CuAu-I ordered In0.5Ga0.5As (P-4m2) by r2SCAN+rVV10 → elastic tensor component C11 121 GPa, elastic tensor component C12 26.5 GPa, elastic tensor component C13 50.4 GPa, elastic tensor component C33 101 GPa, elastic tensor component C44 46.8 GPa, elastic tensor component C66 24.1 GPa
PtGe4 (Ccce) by r²SCAN → elastic tensor component C44 52.5 GPa, elastic tensor component C55 78.0 GPa, elastic tensor component C66 63.8 GPa
Pr4MgCo (F-43m) by r²SCAN → elastic tensor component C11 55.9 GPa, elastic tensor component C12 29.6 GPa, elastic tensor component C44 19.4 GPa
Ca6Au5Ge (Cmmm) by r²SCAN → elastic tensor component C11 91.2 GPa, elastic tensor component C12 34.5 GPa, elastic tensor component C13 37.5 GPa, elastic tensor component C22 89.6 GPa, elastic tensor component C23 39.0 GPa, elastic tensor component C33 91.4 GPa
TiNbV4 (F-43m) by r²SCAN → elastic tensor component C11 199 GPa, elastic tensor component C12 152 GPa, elastic tensor component C44 17.6 GPa
Sr3Pd2Zn4 (C2/m) by r²SCAN → elastic tensor component C46 -3.2 GPa
C10H12N2O7 (P1) by r2SCAN+rVV10 → elastic tensor component C45 0.0 GPa, elastic tensor component C46 -7.0 GPa, elastic tensor component C56 1.1 GPa
Ti2Ru3Ge (Cmmm) by r²SCAN → elastic tensor component C44 118 GPa, elastic tensor component C55 113 GPa, elastic tensor component C66 154 GPa
TiSiSb (P4/nmm) by r²SCAN → elastic tensor component C11 225 GPa, elastic tensor component C12 74.2 GPa, elastic tensor component C13 57.4 GPa, elastic tensor component C33 226 GPa, elastic tensor component C44 105 GPa, elastic tensor component C66 122 GPa
La2CuAl2 (C2/m) by r²SCAN → elastic tensor component C46 3.7 GPa
Ag4Ni3Sb2O10 (C2/m) by r2SCAN+U → elastic tensor component C44 5.2 GPa, elastic tensor component C55 8.5 GPa, elastic tensor component C66 66.2 GPa, elastic tensor component C15 1.3 GPa, elastic tensor component C25 0.0 GPa, elastic tensor component C35 4.3 GPa
Y5Si2B8 (P4/mbm) by r²SCAN → elastic tensor component C11 320 GPa, elastic tensor component C12 66.3 GPa, elastic tensor component C13 50.9 GPa, elastic tensor component C33 211 GPa, elastic tensor component C44 96.8 GPa, elastic tensor component C66 113 GPa
EuPdSb (Pnma) by r²SCAN → elastic tensor component C11 104 GPa, elastic tensor component C12 41.9 GPa, elastic tensor component C13 50.6 GPa, elastic tensor component C22 140 GPa, elastic tensor component C23 68.9 GPa, elastic tensor component C33 125 GPa
ScHfIrZn (F-43m) by r²SCAN → elastic tensor component C11 215 GPa, elastic tensor component C12 118 GPa, elastic tensor component C44 72.6 GPa
Ti2B3 (Cmcm) by r²SCAN → elastic tensor component C44 255 GPa, elastic tensor component C55 253 GPa, elastic tensor component C66 231 GPa
C12H13N3O4 (Cc) by r2SCAN+rVV10 → elastic tensor component C11 23.7 GPa, elastic tensor component C12 5.9 GPa, elastic tensor component C13 2.6 GPa, elastic tensor component C22 46.8 GPa, elastic tensor component C23 24.3 GPa, elastic tensor component C33 26.0 GPa
AuGe2Te2 (C2/c) by r2SCAN+rVV10 → elastic tensor component C44 17.4 GPa, elastic tensor component C55 15.3 GPa, elastic tensor component C66 23.6 GPa, elastic tensor component C15 9.1 GPa, elastic tensor component C25 11.9 GPa, elastic tensor component C35 5.5 GPa
Mg6Pt5Zn (P2/m) by r²SCAN → elastic tensor component C11 206 GPa, elastic tensor component C12 87.8 GPa, elastic tensor component C13 51.2 GPa, elastic tensor component C22 199 GPa, elastic tensor component C23 79.4 GPa, elastic tensor component C33 201 GPa
Ti4Ta2C5 (C2/m) by r²SCAN → elastic tensor component C11 422 GPa, elastic tensor component C12 115 GPa, elastic tensor component C13 130 GPa, elastic tensor component C22 456 GPa, elastic tensor component C23 128 GPa, elastic tensor component C33 459 GPa
FeRuP2 (Pmc21) by r²SCAN → elastic tensor component C44 113 GPa, elastic tensor component C55 121 GPa, elastic tensor component C66 146 GPa
Sr4(BO3)2(O2) (P-1) by r²SCAN → elastic tensor component C45 -1.1 GPa, elastic tensor component C46 1.7 GPa, elastic tensor component C56 -0.4 GPa
Ba3In2GeSi (Imm2) by r²SCAN → elastic tensor component C11 82.9 GPa, elastic tensor component C12 14.8 GPa, elastic tensor component C13 18.5 GPa, elastic tensor component C22 57.5 GPa, elastic tensor component C23 21.7 GPa, elastic tensor component C33 67.5 GPa
ZrSe2Cl12 (Fdd2) by r2SCAN+rVV10 → elastic tensor component C11 24.3 GPa, elastic tensor component C12 4.2 GPa, elastic tensor component C13 7.9 GPa, elastic tensor component C22 30.3 GPa, elastic tensor component C23 9.1 GPa, elastic tensor component C33 24.4 GPa
InRhIrO6 (P-31c) by r²SCAN → elastic tensor component C11 294 GPa, elastic tensor component C12 166 GPa, elastic tensor component C13 140 GPa, elastic tensor component C33 188 GPa, elastic tensor component C44 84.3 GPa, elastic tensor component C15 -11.3 GPa
Ca2Zn5Si3 (P4mm) by r²SCAN → elastic tensor component C11 139 GPa, elastic tensor component C12 41.0 GPa, elastic tensor component C13 39.1 GPa, elastic tensor component C33 166 GPa, elastic tensor component C44 56.2 GPa, elastic tensor component C66 37.6 GPa
Ni2Pt3Zn4 (C2/m) by r²SCAN → elastic tensor component C11 250 GPa, elastic tensor component C12 172 GPa, elastic tensor component C13 138 GPa, elastic tensor component C22 233 GPa, elastic tensor component C23 157 GPa, elastic tensor component C33 256 GPa
Pd4Ag5 (I4/mmm) by r²SCAN → elastic tensor component C11 208 GPa, elastic tensor component C12 78.8 GPa, elastic tensor component C13 120 GPa, elastic tensor component C33 168 GPa, elastic tensor component C44 64.2 GPa, elastic tensor component C66 25.2 GPa
Sr2LaPd4Ge4 (Immm) by r²SCAN → elastic tensor component C44 37.8 GPa, elastic tensor component C55 34.7 GPa, elastic tensor component C66 30.6 GPa
Sr2Ir2InSn3 (Cm) by r²SCAN → elastic tensor component C46 -0.3 GPa
Mg3In2Sn6 (P-1) by r²SCAN → elastic tensor component C24 7.5 GPa, elastic tensor component C25 -0.6 GPa, elastic tensor component C26 -0.8 GPa, elastic tensor component C34 2.8 GPa, elastic tensor component C35 0.2 GPa, elastic tensor component C36 3.7 GPa
Sc6Pt5Al (P2/m) by r²SCAN → elastic tensor component C44 26.0 GPa, elastic tensor component C55 28.4 GPa, elastic tensor component C66 61.5 GPa, elastic tensor component C15 -0.2 GPa, elastic tensor component C25 0.0 GPa, elastic tensor component C35 0.4 GPa
Ca5Ge2As6 (Pbam) by r²SCAN → elastic tensor component C44 29.9 GPa, elastic tensor component C55 18.6 GPa, elastic tensor component C66 40.8 GPa